| crystal | system | method | remark | shortest In–As bond length [Å] | In-As bond length (max) [Å] | surface–adsorbate In–N bond length [Å] |
|---|---|---|---|---|---|---|
| bare (110) face of InAs | surface In atom (bonded to 3 As, and to N of the adsorbate; 0.3 Å below the adsorbate-free surface's top heavy atom; one of 2 alike) beside the adsorbed product of the step N2H4 → NHNH2* + H* (N2H4 dissociates at a bond to H), coverage 0.64 per nm² | r2SCAN+rVV10 | the product may have lower forms | 2.58 | 2.83 | 2.15 |